Simulation summary

We ran DFT-r2SCAN on Au on Si's site next to Sb on Si's site in diamond cubic Si (Fd-3m) (net spin 2 μB at charge 0 and 1 μB at charge -1) (remark: the spin is unsure; this method missed its lab check) and found that its transition level above valence band (0/-1) is 0.58 eV and its transition level below conduction band (0/-1) is 0.20 eV.
We ran DD-r2SCAN on Pd_Hf in monoclinic HfO₂ (P2₁/c, #14) (total magnetization (μB): 1 for q = -1, 0 for q = -2, metastable minimum for q = -2) (remark: a lower electronic state was found) and found that its transition level above valence band (-1/-2) is 3.82 eV and its transition level below conduction band (-1/-2) is 2.76 eV.
When SiMe3Cl adsorbed on amorphous InGaZnO4 with 6.9 OH per nm² (undissociated, 0.86 molecules/nm²) is calculated with RPBE-D3//r2SCAN+rVV10 (remark: not checked against measurements; partly dissociated, with a bond stretched by over 18%; one small patch, and a learned potential made the glass; the surface is metastable, as it has a lower form; at best metastable, as a reacted form is lower in r2SCAN+rVV10), the adsorption energy (negative if bound) is -0.52 eV.
We ran r2SCAN+rVV10 on the reaction Si-Si + HF → Si-F + H-Si of one molecule with one Si-Si bond in a-SiC:H with 42 at.% H (modeled as Si₄₀C₄₄H₆₀) (at one 2.21 Å bond picked as typical, with the attacked Si bonded to 1 H, 2 C and 1 Si, and the leaving Si to 3 C and 1 Si at angles of 88°, 100° and 115° to the bond, with the molecule beside it, before it reacts) (remark: the glass is a bond-switching model) and found that its Bader charge of the attacked Si is 1.78 e, its Bader charge of the leaving Si is 2.18 e, its Bader charge of the molecule's F is -0.80 e and its Bader charge of the transferred H is 0.70 e.
We ran r2SCAN+rVV10 on gadolinium-doped Hf₀.₅Zr₀.₅O₂, monoclinic P21/c polymorph, 6.25% cation-site substitution, 1.56% of O sites vacant as compensation (fully relaxed, single Hf₁₅Zr₁₅Gd₂O₆₃ SQS) (remark: not checked against measurements) and found that its shortest edge of the pseudocubic cell is 5.154 Å, its middle edge of the pseudocubic cell is 5.212 Å and its longest edge of the pseudocubic cell is 5.316 Å.
We ran rev-vdW-DF2//r2SCAN+rVV10 on the reaction O-H* + SiMe3(NMe2) → O-SiMe3* + HNMe2 (SiMe3(NMe2) = (dimethylamino)trimethylsilane) on Cu₂O(100) with a bridging OH density of 5.6 nm⁻², as a model of the native oxide on Cu (1.43 nm² of surface per supercell) (remark: r2SCAN+rVV10 missed its lab check on barriers) and found that its activation barrier (from the adsorbed state) is 0.76 eV and its transition-state energy (relative to the separated reactants) is -0.08 eV.
When the gas-phase reaction CaMe2 → CaMe + Me is calculated with a collision-limit estimate on CCSD(T)//PBE0-D3(BJ) (remark: not checked against measurements), the log10 of an upper bound on the high-pressure rate constant in s⁻¹ (200 °C) is -6.8, the log10 of an upper bound on the high-pressure rate constant in s⁻¹ (300 °C) is -2.7 and the log10 of an upper bound on the high-pressure rate constant in s⁻¹ (400 °C) is 0.1.
When orthorhombic Ca₂MgPt₂ (Immm, #71) (structure optimized with r2SCAN, axes chosen so that c > b > a) is calculated with r2SCAN with spin–orbit coupling, the mean Fermi velocity is 6.81 ×10⁵ m/s.
When the gas-phase ion-pair formation e⁻ + GeH2(thf) → GeH(thf)⁺ + H⁻ + e⁻ (thf: tetrahydrofuran) is calculated with B2GP-PLYP-D3(BJ)//ωB97X-D3(BJ) (remark: not checked against measurements), the thermochemical threshold energy at 0 K is 8.16 eV.
We ran RPBE//rev-vdW-DF2 on the reaction Mo(N(CH3)2)4* → Mo(CH3NCH2)(N(CH3)2)3* + H* on Mo(110) precovered with 9.1 C per nm² (1.75 nm² cell) (remark: this method puts whole depositions too far uphill; the surface itself rearranges; the layer rearranges into a lower form than its reference; it may split as it lands; the layer has a lower arrangement that the search missed; may include a further rebuilding of the surface) and found that its reaction energy (each species adsorbed separately) is -1.20 eV.
When sphalerite-structure AlN:(Mg,Ti) with 4.17 at.% Mg and 4.17 at.% Ti relative to all cations (fully relaxed, single Al₄₄Mg₂Ti₂N₄₈ SQS) is calculated with HSE06 on r2SCAN+rVV10 geometries (remark: this method missed its lab check), the theoretical band gap (counting any defect levels) is 3.4 eV.
We ran r2SCAN on r2SCAN+rVV10 geometries on a Sn atom (in C6H18N3Sn; bonded to 3 N, and to Ru of the surface) of reacted Sn(NMe2)4 (split into C6H18N3Sn (on Ru) and C2H7N (with H from the slab, with no bond to the surface)) on Ru(0001), with a full layer of H in fcc hollows (coverage 0.99 per nm²) (remark: other products may be lower) and found that its Bader charge of Sn (ground state) is 1.68 e, its Bader charge of Sn (with the core hole, counting its charge) is 1.75 e and its adsorbate's gain of Bader electrons with the core hole (which overstates the charge transfer) is 0.85.
We ran rev-vdW-DF2//r2SCAN+rVV10 on the reaction O-SiMe3* + Hf(NEtMe)4 → O-Hf(NEtMe)3* + SiMe3(NEtMe) (inhibitor's displacement; following O-H* + SiMe3(NMe2) → O-SiMe3* + HNMe2; the grafted Si is bonded to one O of the surface) on α-cristobalite SiO₂(101) with 4.9 single Si-OH groups per nm² (slab model with a 1.63 nm² lateral cell) (remark: not checked against measurements) and found that its adsorption energy before reaction (negative if bound) is -0.99 eV and its reaction energy (from the separated reactants to the separated products, at the best site found) is -0.92 eV.
We ran optB88-vdW//r2SCAN+rVV10 on the reaction [CHO2]* + HfCp(NMe2)3 → NMe2* + [CHO2]Hf(C5H5)(NMe2)2* (HfCp(NMe2)3 = (cyclopentadienyl)tris(dimethylamido)hafnium) at a full inhibitor layer of HCOOH (bound by HCOOH → CHO2* + ½ H2; 6.7 per nm²), less one molecule per cell, on bare Cu(111) (1.48 nm² cell) (remark: not checked against measurements; an unconfirmed saddle) and found that its transition-state energy (relative to the separated reactants) is -0.64 eV and its activation barrier (from the adsorbed state) is 0.52 eV.
When the gas-phase ligand exchange ScBr3 + BH3 → ScHBr2 + BH2Br is calculated with collision-limit rate theory on PBE0-D3(BJ)//ωB97X-D3(BJ) (remark: not checked against measurements; no saddle was found, and the real rate may be far lower; the pair may be trapped as a complex), the log10 of an upper bound on the rate constant in cm³ molecule⁻¹ s⁻¹ (100 °C, high-pressure limit) is -26.2, the log10 of an upper bound on the rate constant in cm³ molecule⁻¹ s⁻¹ (200 °C, high-pressure limit) is -22.3, the log10 of an upper bound on the rate constant in cm³ molecule⁻¹ s⁻¹ (300 °C, high-pressure limit) is -19.6 and the log10 of an upper bound on the rate constant in cm³ molecule⁻¹ s⁻¹ (400 °C, high-pressure limit) is -17.8.
We ran DFT-r2SCAN on C15 Al₂Ca (remark: not checked against measurements) and found that its share of the projected density of states at the Fermi level (Ca s orbitals) is 3 %, its share of the projected density of states at the Fermi level (Ca p orbitals) is 2 %, its share of the projected density of states at the Fermi level (Ca d orbitals) is 13 %, its share of the projected density of states at the Fermi level (Al s orbitals) is 14 %, its share of the projected density of states at the Fermi level (Al p orbitals) is 66 % and its share of the projected density of states at the Fermi level (Al d orbitals) is 2 %.